H-covered Si(001)-2×1, neutral Bi atom on Si's site, 2.36 nm² cell; r²SCAN+rVV10 (remark: this method missed its lab check); segregation energy from the ninth atomic layer to the top atomic layer, with that site's H gone to the gas as ½ H2 (negative if favourable): -1.75 eV